zinc-blende GeSi, C replacing Si (C_Si), ordered model, neutral
functional: DFT-HSE06
C-Ge bond length (4 nearest Ge atoms): 2.11 angstrom
k_stretch(C–Ge) for the 4 nearest Ge atoms: 5.3 eV/Å²

diamond-cubic Ge in Fd-3m, #227, C on a lattice site (C_Ge), neutral
functional: DFT-PBEsol
C-Ge bond length (4 nearest Ge atoms): 2.12 angstrom